Computed values

With PET-OMAD-S (machine-learned potential), we obtain for ZrTa3Al2 (Fmm2, #42) a bulk modulus of 145 GPa.